CuZnPt2Ba4Sb4 (Imm2)
functional: DFT (r2SCAN)
mean nearest-neighbour (NN) distance of zinc for a coordination number of 3: 2.700 Å

CdZnCa2Si2 (C2/m)
functional: DFT (r2SCAN)
mean nearest-neighbour (NN) distance of zinc for a coordination number of 3: 2.441 Å
mean nearest-neighbour (NN) distance of cadmium for a coordination number of 3: 2.571 Å